First-principles data

When SiMe3(OMe) adsorbed on amorphous HfO2 with 6.7 OH per nm² (coverage 0.84 per nm², intact) is calculated with r2SCAN+rVV10 (remark: one small patch, and a learned potential made the glass), the q_ads (Bader, net) is 0.01 e and the vacuum-level change caused by the adsorbate is -0.38 eV.